With r²SCAN, we obtain for M'-YTaO4 [P2/c] a magnetic moment of 0.0 μB per atom.
With r²SCAN, we obtain for K2HfO3 [#193] a magnetic moment of 0.0 μB per atom.
Calculations on HfTi8Si15O48 [P1] with r2SCANh yield a magnetic moment of 0.0 μB per atom.
With r²SCAN, we obtain for Mn3Ir7Si6 [#166] (remark: the magnetic order is undecided) a magnetic moment of 0.8 μB per atom.
Calculations on BaNiC2 [#129] with PBEsol yield a magnetic moment of 0.0 μB per atom.
With r2SCAN+rVV10, we obtain for RbThSnP3 [#63] a magnetic moment of 0.0 μB per atom.
With r2SCAN+rVV10, we obtain for Ti3O3N [#221] a magnetic moment of 0.0 μB per atom.
Calculations on SrO2 (strontium peroxide) [#33] with r²SCAN yield a magnetic moment of 0.0 μB per atom.